amorphous InGaZnO4, Ga atom (neighbours O at 1.83, 1.84 and 1.86 Å; H at 1.60 Å; nearest metal Zn at 2.87 Å; 1.6 Å from the defect) at an O vacancy holding one H (charge +1; as H on metal; the missing O was bonded to 1 In, 1 Ga and 1 Zn; nearest metals Ga at 1.7 Å, Zn at 2.1 Å, In at 2.3 Å, Zn at 2.8 Å and Zn at 3.0 Å)
functional: r²SCAN ΔSCF
remark: not checked against measurements; a learned potential made the glass; without the cell's charged background, about 0.2 eV higher per unit of positive charge
XPS chemical shift ΔE<sub>b</sub> of the Ga 2p level relative to its mean in the defect-free film: 0.08 eV

a-InGaO (In:Ga = 1:5), Ga atom (with a share of the trapped electrons; neighbours O at 1.91, 1.92 and 1.93 Å; nearest metal Ga at 2.46 Å; 1.52 Å from the defect) at an O vacancy (charge 0; the missing O was bonded to 3 Ga; nearest metals Ga at 1.5 Å, Ga at 1.6 Å, Ga at 2.2 Å, Ga at 3.5 Å and Ga at 3.9 Å)
functional: LAK ΔSCF on r²SCAN geometries
remark: not checked against measurements; a learned potential made the glass
XPS chemical shift ΔE<sub>b</sub> of the Ga 2p level relative to its mean in the defect-free film: -0.64 eV

amorphous In-Ga-Zn oxide (In:Ga:Zn = 1:3:2), Ga atom (with a share of the trapped electrons; neighbours O at 1.92, 1.93 and 2.01 Å; nearest metal Zn at 2.44 Å; 1.61 Å from the defect) at an O vacancy (charge 0; the missing O was bonded to 1 Ga and 3 Zn; nearest metals Zn at 1.4 Å, Ga at 1.6 Å, Zn at 2.0 Å, Zn at 2.0 Å and Ga at 3.1 Å)
functional: LAK ΔSCF on r²SCAN geometries
remark: not checked against measurements; a learned potential made the glass
XPS chemical shift ΔE<sub>b</sub> of the Ga 2p level relative to its mean in the defect-free film: -0.21 eV

amorphous In-Ga-Zn oxide (In:Ga:Zn = 1:3:6), Ga atom (neighbours O at 1.83, 1.85 and 1.90 Å; H at 1.57 Å; nearest metal Zn at 3.05 Å; 1.57 Å from the defect) at an O vacancy holding two H (charge +2; as one H on metal and a hydroxyl; the missing O was bonded to 1 In, 1 Ga and 1 Zn; nearest metals Ga at 2.1 Å, Zn at 2.5 Å, In at 2.7 Å, Zn at 3.3 Å and Ga at 3.5 Å)
functional: LAK ΔSCF on r²SCAN geometries
remark: not checked against measurements; a learned potential made the glass; without the cell's charged background, about 0.2 eV higher per unit of positive charge
XPS chemical shift ΔE<sub>b</sub> of the Ga 2p level relative to its mean in the defect-free film: 0.13 eV